monoclinic HfO2 (P21/c), Ba on Hf's site next to Ba on Hf's site, charge -1, spin 1/2, about C1 symmetry, nucleus: Hf with 7 O at 2.03 to 2.23 Å, 6.57 Å from the atom with the most spin by DFT-HSE06 (remark: this charge is never the stable one; the isotropic part lacks core polarization) -> smallest-magnitude principal value of the ¹⁷⁷Hf hyperfine tensor 2.66 MHz, intermediate-magnitude principal value of the ¹⁷⁷Hf hyperfine tensor 2.71 MHz, ¹⁷⁷Hf A-tensor eigenvalue of largest magnitude 3.35 MHz